First-principles data

Within HSE06, interstitial O near the interface of SiO2 on 4H-SiC(11-20) (0.0 Å into the amorphous SiO2 from interface 1, bonded to 3 Si at charge +2, bonded to 2 Si at charge -2) (remark: one site in one model; a metastable level; includes a wider rearrangement of the stack; the defect moves or rebonds away from this site; its depth differs with its charge; this method missed its lab check) is found to have a vertical +2 → +1 trap level referenced to the VBM of 4H-SiC of 2.12 eV, a Franck-Condon relaxation energy in charge state +1 after the vertical transition from +2 of 0.76 eV, a vertical +1 → +2 trap level referenced to the VBM of 4H-SiC of 0.49 eV, a Franck-Condon relaxation energy in charge state +2 after the vertical transition from +1 of 0.86 eV and a mass-weighted atomic displacement on charge capture or emission, ΔQ (+2/+1) of 1.4 amu^½ Å.